Simulation summary

compound  symmetry  case  theory  result
CaB2C16  Cmmm  -  r²SCAN  shear modulus 83 GPa; elastic modulus (E) 203 GPa
Cu2CdSnSe2S2  C2  -  r²SCAN  ρ_calc 5.28 g/cc; E_compound − E_competing phases 16 meV atom⁻¹; E_coh per atom 3.37 eV per atom
Li2MgMo6CN8  R3m  -  linear response in r2SCAN  EPC constant λ 0.30
In2Si2O7  C2/m  temperature: 300  Boltzmann equation in r2SCAN  direction-averaged lattice contribution to the thermal conductivity at room temperature from Boltzmann transport theory at the r2SCAN level 9.37 W m-1 K-1; minimum over directions of the r2SCAN lattice thermal conductivity (LTC) at room temperature 8.10 W m-1 K-1; lattice thermal conductivity anisotropy ratio κ_max/κ_min at room temperature (BTE, r2SCAN) 1.35; average relative linewidth ⟨Γ/ω⟩ at room temperature from the r2SCAN phonon Boltzmann equation 1.66 %; Wigner coherence term as a fraction of the total lattice thermal conductivity at room temperature (r2SCAN, Boltzmann transport) 2.77 %
LiZrPtIn  F-43m  temperature: 300  r²SCAN  κ_L,c(300 K) from DFT (r2SCAN) + phonon BTE 8.74 W m-1 K-1
TlLuO2  R-3m  -  r2SCAN with independent particles and HSE06's gap  polarization anisotropy of the absorption onset 0.39 eV; electronic contribution to the relative permittivity at the independent-particle level 6.32; photovoltaic efficiency limit for an absorber thickness of 500 nm 17.1 %; absorption coefficient at 589 nm 0.00 per μm
Ni2In-type MnCoSi  P6_3/mmc  -  r²SCAN  highest zone-centre vibrational wavenumber excluding the longitudinal-optical (LO) shift 410 cm⁻¹; bulk modulus B under hydrostatic conditions 166 GPa
Ge4S5  Cmcm  -  r2SCAN+D4 with independent particles and HSE06's gap, at long wavelengths  Δn(ω→0) in the IPA 0.215; zero-frequency IPA refractive index n(0) 2.55
BaFe2N2  C2/c  -  r²SCAN  V/N 15.7 A^3/atom
Ba6SrBi3F8  Pbam  -  r2SCAN+rVV10  E_f -3.19 eV per atom
NdTiTaO6  Pc  -  r2SCANh, of the electrons alone, at long wavelengths  birefringence 0.099; real part of the refractive index 2.113
HfNb3O6  R-3  -  r²SCAN  E_f -2.89 eV per atom
Bi6TeO12  R-3  -  HSE06  calculated minimum direct band gap 3.79 eV
CaPbCu2SnTe4  F222  -  r2SCAN+rVV10  V/N 29.2 A^3/atom
Cu12ZnAl2GeS16  I-42m  (1 0 1) surface  r²SCAN  γ_surf 0.59 J m-2
In5S7  C2/m  -  r2SCAN, from the Fermi surface  average plasma frequency 2.20 eV